Task: estimate the DFT-r2SCAN result for the Ti-Cu-Au-In compound TiCuAuIn (F4̄3m).
Answer: minimum Cu–In interatomic distance 2.79 Å and minimum Ti–Au interatomic distance 2.79 Å